Simulation summary

PBEsol at r2SCAN's lattice predicts that Al_Sc in bixbyite Sc2O3 (q = -1, point group C1, approximately S6) has a mean separation of the defect's aluminum atom from 5 neighbouring oxygen atoms of 1.970 angstrom.